Hg2Cd2SeTe3 (space group Fmm2, No. 42)
functional: HSE06
formation enthalpy: -0.45 eV atom⁻¹

Ir3Ta4 (space group P6/mmm, No. 191)
functional: MACE-MPA-0 (machine-learned potential)
formation enthalpy: -0.43 eV atom⁻¹

GaIn7As4P4 (space group Pm, No. 6)
functional: r²SCAN
formation enthalpy: -0.38 eV atom⁻¹

Ge2H8NO2P (space group P21/c, No. 14)
functional: r2SCAN+D3(BJ)
formation enthalpy: -0.45 eV atom⁻¹